Computed values

Compound, Symmetry, Method, Result, experiment
ordered K2Se0.5S0.5, R-3m, DFT-r2SCAN, calculated density 2.07 g/cm^3; E_hull (compound itself excluded from the hull) 3 meV atom⁻¹; cohesive energy 2.76 eV per atom, -
CsScV2O7, R3m, DFT-r2SCAN, bulk modulus 89 GPa, -
PbBi2O6, P-31m, DFT-HSE06, calculated band-gap energy 1.25 eV, band gap 1.92 eV (PbSb2O6 type)
MoBe3B2, P6/mmm, DFT-r2SCAN, calculated density 4.95 g/cm^3; cohesive energy 4.93 eV per atom; electronic DOS g(EF) 0.296 per eV per atom, -
KWSbO6, Imma, DFT-r2SCAN, calculated Kane energy at the minimum direct band gap 0.12 eV, -
Ba2Au2Pb, P4/mbm, DFT-r2SCAN, formation energy per atom -0.75 eV per atom, -
In2(CN2)3, R-3c, DFT-r2SCAN, total magnetic moment per atom 0.00 μ_B/atom, -
LaBi2TaO7, Imma, DFT-r2SCAN, mean atomic volume 15.0 A^3/atom, -
Ag2GaSe2I, I-4m2, r2SCAN+rVV10, calculated band-gap energy 0.38 eV, -
Mg2Ir3Ge, P6_3/mmc, DFT-r2SCAN, total magnetic moment per atom 0.00 μ_B/atom, -
AgHgAlSe3, C222_1, r2SCAN+D4, calculated density 6.25 g/cm^3; E_hull (compound itself excluded from the hull) 6 meV atom⁻¹, -
ScCo2Sn, Fm-3m, DFT-r2SCAN, formation energy per atom -0.36 eV per atom, -
ordered K0.5Na0.5H, R-3m, DFT-r2SCAN, formation energy per atom -0.25 eV per atom, -
cubic double perovskite barium yttrium niobate, -, DFT-r2SCAN, total magnetic moment per atom 0.00 μ_B/atom, -
CaAl2S4, I-4, DFT-PBEsol, calculated density 2.40 g/cm^3, -
PdSiSe3, C2/m, "r2SCAN, of the electrons alone, at long wavelengths", birefringence 0.836; refractive index 2.832, -
CsTlF3, Fm-3m, r2SCAN+rVV10, total magnetic moment per atom 0.00 μ_B/atom, -
K4LiNb3O10, Cm, DFT-HSE06, calculated band-gap energy 4.41 eV, -
Nb2Te, P4/mmm, r2SCAN+D4, mean atomic volume 21.9 A^3/atom, -
Cs2BrClF8, Immm, DFT-r2SCAN, calculated density 3.86 g/cm^3; E_hull (compound itself excluded from the hull) 23 meV atom⁻¹; cohesive energy 2.57 eV per atom, -
Cs4RbVO4, I4_1/a, r2SCAN+rVV10, mean atomic volume 48.1 A^3/atom, -
Ba2Pd4Sb2Te, P-3m1, DFT-r2SCAN, total magnetic moment per atom 0.00 μ_B/atom, -
K2BaSnTe4, I-42m, r2SCAN+rVV10, electron effective mass 0.41 m0, -
IrBO3, R-3c, DFT-r2SCAN, formation energy per atom -1.60 eV per atom, -